First-principles data

1. the reaction Mo((CH3)3CN)2(HN(CH3)2)(NH)* → Mo((CH3)3CN)2(NH)* + HN(CH3)2* on Mo/N-terminated β-Mo2N(001): rev-vdW-DF2 TS Mo···N distance (bond cleavage) 2.85 angstrom, transition-state imaginary-mode wavenumber with immobile slab atoms, sign dropped 61 cm^-1, net charge on the adsorbate at the saddle point (Bader partitioning) -1.29 e, E_ZPE(TS) − E_ZPE(IS) -0.04 eV
2. reaction Mo((CH3)3CN)2(N(CH3)2)2* → Mo((CH3)3CN)2(N(CH3)2)* + N(CH3)2* on Mo(110) precovered with 3.4 C2H5 per nm², 1.75 nm² surface supercell: rev-vdW-DF2 (remark: the barrier may be too high, as the path starts above the reactants' lowest state) TS Mo···N distance (bond cleavage) 2.25 angstrom, transition-state imaginary-mode wavenumber with immobile slab atoms, sign dropped 36 cm^-1, net charge on the adsorbate at the saddle point (Bader partitioning) -1.02 e, E_ZPE(TS) − E_ZPE(IS) -0.04 eV